Calculated properties

crystal	space group	case	method	remark	result
O8 Si1 Sn2 Ti1	C2/m	-	PBE	-	E_form -2.15 eV per atom
Ge1 Hf1 O6 Si1	P1	-	PBE	doubtful: it includes the strain energy of another functional's geometry	ΔH_mix relative to GeSi2O6 (C2) and GeHf2O6 (C2) 3.640 meV atom⁻¹
NaLiNb2O6	R3m	-	MACE-MPA-0 (machine-learned potential)	-	highest zone-center phonon frequency of the computed cell 895.1 cm⁻¹
Mn1 Sc2 Se4	Fd-3m	neutral point defect V_Sc, 28-atom supercell, referenced to the pure elements	r2SCAN	doubtful: it includes the strain energy of another functional's geometry	formation enthalpy 7.38 eV